{"compound": "LaNiGa", "space_group": "Pnma", "method": "r²SCAN", "bulk modulus [GPa]": 76}
{"compound": "MoSb2O6", "space_group": "P-1", "method": "r²SCAN", "bulk modulus [GPa]": 48}
{"compound": "NiGeTeO6", "space_group": "P42nm", "method": "r²SCAN", "bulk modulus [GPa]": 213}
{"compound": "Fe2Co5Si", "space_group": "P4/mmm", "method": "r²SCAN", "bulk modulus [GPa]": 204}
{"compound": "Nd2NiMnO6", "space_group": "P21/c", "method": "r2SCAN+U", "bulk modulus [GPa]": 176}
{"compound": "Cu8Cd3RhSn4Te8Se8", "space_group": "Imm2", "method": "r2SCAN+rVV10", "bulk modulus [GPa]": 58}
{"compound": "L12 hafnium trialuminide", "space_group": "Pm-3m", "method": "r²SCAN", "bulk modulus [GPa]": 113}
{"compound": "MgCl2·2H2O", "space_group": "C2/m", "method": "r2SCAN+rVV10", "bulk modulus [GPa]": 28}
{"compound": "Zr3TlS", "space_group": "Cmcm", "method": "r2SCAN+rVV10", "bulk modulus [GPa]": 123}
{"compound": "Eu2Co2I", "space_group": "P63/mmc", "method": "r²SCAN", "bulk modulus [GPa]": 48}
{"compound": "Y3CdN", "space_group": "Imma", "method": "r²SCAN", "bulk modulus [GPa]": 86}
{"compound": "Li2CdIn", "space_group": "F-43m", "method": "r²SCAN", "bulk modulus [GPa]": 41}